r2SCAN meta-GGA predicts that NbWMo2Te8 (space group P-6m2) (remark: doubtful: it includes the strain energy of another functional's geometry) has an energy of mixing from WMoTe4 and NbMoTe4 in the P-6m2 structure of 2.631 meV/atom.